r2SCAN predicts that Li2MgBr2Cl2 [Cmmm] has an orientationally averaged electronic relative permittivity ε_r,∞ of 2.967 and a static refractive index n(0) averaged over directions of 1.722.

PBEsol predicts that aluminium tantalate [Cmmm] has an orientationally averaged electronic relative permittivity ε_r,∞ of 4.667 and a static refractive index n(0) averaged over directions of 2.160.

r2SCAN+D4 predicts that trigonal AgC2N3 [P3121] (+4.5% shear strain between [0001] and [11-20]) has an orientationally averaged electronic relative permittivity ε_r,∞ of 3.619 and a static refractive index n(0) averaged over directions of 1.902.

r2SCAN gives LuTeH [P-6m2] an orientationally averaged electronic relative permittivity ε_r,∞ of 9.995 and a static refractive index n(0) averaged over directions of 3.162.